crystal  case  method  remark  removal energy (at the easiest site found, with any ligands taken from the surface) [eV]
Si(110), with one H on each top Si atom, after adsorbing 3.2 H per nm²  removal of one surface atom as SiH2(g), 1.25 nm² cell  HSE06//r2SCAN+rVV10  not checked against measurements; a rebuilt layer, which a real surface needn't reach; an upper bound  2.70